bare (111)-oriented copper surface, surface Cu atom (bonded to 9 Cu, and to N of the adsorbate; 0.1 Å above the adsorbate-free surface's top heavy atom; one of 2 alike) beside intact adsorbed NF2, coverage 1.14 per nm² by r2SCAN on r2SCAN+rVV10 geometries => Cu Bader charge (ground state) 0.17 e, Bader charge on core-ionised Cu, counting the hole's positive charge 0.65 e